DFT results

Crystal	Symmetry	Case	Theory	Mean atomic volume [Å³ per atom]
Hf2TaTiSi4	Pm	-	DFT-PBEsol	15.7
Ni2SSe	P-6m2	at 1.5 GPa	PET-MAD-S 1.6 (machine-learned potential)	14.0
BiMg2SbYb	P3m1	-2.25% uniaxial strain along [0001]	DFT-PBE	29.0
C4VZr3	Pm-3m	-2% biaxial strain in the (110) plane	DFT (LDA)	11.2